Formula & Symmetry & System & Method & Result & lab value \\
\hline
KIrTaO6 & Imm2 & - & r2SCAN+rVV10 & volumetric mass density 6.24 g/cm3; E$_{hull}$ (compound itself excluded from the hull) 103 meV per atom; cohesive energy (E$_{coh}$) 5.66 eV atom⁻¹ & - \\
Li4Ir3Au9 & I4/mmm & - & r2SCAN & formation energy per atom -0.17 eV atom⁻¹ & - \\
orthorhombic SrLaScO$_{4}$ & No. 36 & - & PBE & volumetric mass density 5.29 g/cm3; E$_{hull}$ (compound itself excluded from the hull) 29 meV per atom; cohesive energy (E$_{coh}$) 6.47 eV atom⁻¹ & - \\
monoclinic lithium oxide (Li$_{2}$O) & No. 10 & - & r2SCANh & formation energy per atom -1.86 eV atom⁻¹ & Li2O (anti-fluorite, Fm-3m): formation enthalpy = -142.6 kcal/mol, or -2.061 eV/atom (298 K) \\
Cs2CrS3 & C2/m & - & r2SCAN & computed direct band gap 1.05 eV & - \\
hexagonal zirconium monoboride (ZrB) & No. 187 & no spin & PBE & compression modulus 156 GPa & - \\
monoclinic lead bismuth oxyiodide (PbBiO$_{2}$I) & No. 11 & - & r2SCAN & formation energy per atom -1.19 eV atom⁻¹ & - \\
orthorhombic Ca$_{2}$PdN$_{2}$ & No. 71 & - & HSEsol & mean atomic volume 14.1 Å³/atom & - \\